First-principles data

MnMo2B2(221) surface (space group P4/mbm)
functional: DFT (r2SCAN)
workfunction: 4.45 eV

Ti7Al6 (space group R-3m), (10-11) surface
functional: DFT (r2SCAN)
workfunction: 3.95 eV